| Compound | Space group | Case | Functional | Remark | Result |
|---|---|---|---|---|---|
| CaFe2O4-type SrY2O4 | - | - | HSE06 hybrid DFT | - | formation energy from the elements -3.44 eV/atom |
| tetragonal Pd5SbSe | P4/mmm | - | r2SCAN meta-GGA | - | mean atomic volume 16.9 Å³ per atom |
| Bi12SiO20 | I23 | - | a search for surface states (r2SCAN) | may differ on a face or cut of like energy | computed surface electronic gap from a semilocal exchange-correlation functional 2.80 eV |
| triclinic Bi3Nb12ReO36 | P1 | (10-1) slab | r2SCAN meta-GGA | may be polar | specific surface energy 0.88 J m-2 |